Calculated properties

## AgGeSeS2 (C2/m), +1.5% isotropic strain within the (001) plane
r2SCAN+D3(BJ) results
remark: without LO-TO splitting
ω_max(Γ): 400 cm⁻¹

## BaFeSeO6 (P312), using the BaFeTeO6 cell parameters
PBEsol results
remark: without LO-TO splitting
ω_max(Γ): 673 cm⁻¹

## Sn3SeS5 (P3m1)
r2SCAN+D3(BJ) results
remark: without LO-TO splitting
ω_max(Γ): 357 cm⁻¹

## Sc4BiSb3 (Cmmm)
MACE-MPA-0 (machine-learned potential) results
remark: without LO-TO splitting
ω_max(Γ): 224 cm⁻¹